Calculated properties

[r2SCAN-D4//ωB97X-D3(BJ)] gaseous W(CO)3, name: tricarbonyltungsten: adiabatic electron affinity = 1.90 eV
[CCSD(T)//ωB97X-D3(BJ)] gaseous Rh(NMe2)2, name: bis(dimethylamido)rhodium (remark: not checked against measurements; a ground state's spin is unsure; this method's vertical and adiabatic electronic energies are in an impossible order, so at least one is poor): adiabatic electron affinity = 1.13 eV
[CCSD(T)//ωB97X-D3(BJ)] gaseous Se(tBu)2, name: bis(tert-butyl)selenium (remark: not checked against measurements; the ion is at best metastable): adiabatic electron affinity (the anion is in loosely held pieces) = -0.23 eV, anion vertical detachment energy (the anion is in loosely held pieces) = 2.16 eV
[B2GP-PLYP-D3(BJ)//ωB97X-D3(BJ)] gaseous Ir(NH2)2, name: diamidoiridium (remark: not checked against measurements; spin-contaminated; this method's vertical and adiabatic electronic energies are in an impossible order, so at least one is poor): adiabatic electron affinity = 1.13 eV